Compound, Case, Theory, Remark, "ΔE_rem (minimum over sites found, any ligands supplied by the surface) [eV]"
"4H-SiC(11-20), clean before adsorbing 18.6 H nm⁻²", "removal of one surface atom as SiH3(g), 1.07 nm² supercell", HSE06//r2SCAN+rVV10, "not checked against measurements; a rebuilt layer, which a real surface needn't reach; an upper bound", 2.86
"Cl-substituted a-InGaZnO4 (initially bare, 6.0 O nm⁻² replaced, 2 Cl for each)", "removal of one surface atom as InCl3(g), 1.16 nm² supercell", HSE06//r2SCAN+rVV10, "not checked against measurements; a rebuilt layer, which a real surface needn't reach; an upper bound; one patch of a glass that a learned potential made", 0.14
"initially bare Si(111), with adatoms and rest atoms (2×2), after adsorbing 15.6 Br per nm²", "removal of one surface atom as SiBr4(g), 1.53 nm² cell", HSE06//r2SCAN+rVV10, "not checked against measurements; a rebuilt layer, which a real surface needn't reach; an upper bound", 0.08
"iridium (100) surface, bare before adsorption, with 6.8 × 10¹⁴ F atoms/cm² adsorbed", "removal of one surface atom as Ir(g), 1.18 nm² supercell", rev-vdW-DF2//r2SCAN+rVV10, not checked against measurements; an upper bound, 8.01
initially pristine wurtzite-phase ZnO (10-10) after 1 O → 2 Br exchange at 1.5 O per nm², "removal of one surface atom as ZnBr2(g), 1.34 nm² supercell", rev-vdW-DF2//r2SCAN+rVV10, "not checked against measurements; a rebuilt layer, which a real surface needn't reach; an upper bound", 2.55
MgO(100) (initially clean) + 8.5 HCl(ads) per nm², "removal of one surface atom as MgCl2(g), 1.41 nm² supercell", RPBE//r2SCAN+rVV10, "not checked against measurements; a rebuilt layer, which a real surface needn't reach; an upper bound", 2.68
"initially adsorbate-free p(2×2) buckled-dimer Si0.5Ge0.5(100), bearing 13.1 adsorbed F atoms per nm²", "removal of one surface atom as GeF4(g), 1.23 nm² supercell", RPBE//r2SCAN+rVV10, "not checked against measurements; a rebuilt layer, which a real surface needn't reach; an upper bound; one random arrangement of the alloy", 5.02
initially unpassivated InP(110) with nitrogen adsorbed to an areal density of 4.1 atoms/nm², "removal of one surface atom as In(g), 1.47 nm² supercell", HSE06//r2SCAN+rVV10, "not checked against measurements; a rebuilt layer, which a real surface needn't reach; an upper bound", 3.42
"diamond(100)-(2×1), with one H on each dimer atom, after adsorbing 15.8 O per nm²", "removal of one surface atom as C(g), 1.01 nm² supercell", HSE06//r2SCAN+rVV10, not checked against measurements; an upper bound, 9.87
"Br-substituted bixbyite Y2O3(111) (initially bare, 3.1 O nm⁻² replaced, 2 Br for each)", "removal of one surface atom as YBr3(g), 1.94 nm² supercell", HSE06//r2SCAN+rVV10, "not checked against measurements; a rebuilt layer, which a real surface needn't reach; an upper bound", 5.93
initially unpassivated AlN(10-10) with fluorine adsorbed to an areal density of 13.0 atoms/nm², "removal of one surface atom as AlF3(g), 0.93 nm² supercell", RPBE//r2SCAN+rVV10, "not checked against measurements; a rebuilt layer, which a real surface needn't reach; an upper bound; not fully relaxed", 2.41
"hydroxylated monoclinic ZrO2(001) with 7.5 μ-OH per nm², after adsorbing 7.5 HF/nm²", "removal of one surface atom as ZrF4(g), 1.07 nm² supercell", RPBE//r2SCAN+rVV10, "not checked against measurements; a rebuilt layer, which a real surface needn't reach; an upper bound", 1.63
"hydroxylated α-Al2O3(1-102), with 4.1 terminal OH and 4.1 bridging OH per nm², after adsorbing 6.6 HCl per nm²", "removal of one surface atom as AlCl3(g), 1.22 nm² supercell", r2SCAN+rVV10, "not checked against measurements; a rebuilt layer, which a real surface needn't reach; an upper bound; the starting surface has a lower form", 2.07
"niobium (110) surface, bare before adsorption, with 3.3 × 10¹⁴ I atoms/cm² adsorbed", "removal of one surface atom as NbI3(g), 0.92 nm² supercell", r2SCAN+rVV10, not checked against measurements; an upper bound, 10.31
"GaN(10-10), with one NH2 on each top Ga and one H on each top N, after replacing 6.1 NH2 per nm² by F", "removal of one surface atom as GaF3(g), 0.99 nm² cell", HSE06//r2SCAN+rVV10, not checked against measurements; an upper bound, 6.50
initially unpassivated GaAs(110) with hydrogen adsorbed to an areal density of 13.3 atoms/nm², "removal of one surface atom as GaH2(g), 1.35 nm² supercell", rev-vdW-DF2//r2SCAN+rVV10, "not checked against measurements; a rebuilt layer, which a real surface needn't reach; an upper bound", 3.38